Calculated properties

Crystal & Space group & Case & Theory & Substitution energy E_sub [eV] \\
\hline
Sc2Rh5B2Si & P4/mbm & Sb substituting for Si, 1 in 4 & DFT-r2SCAN & 1.0 \\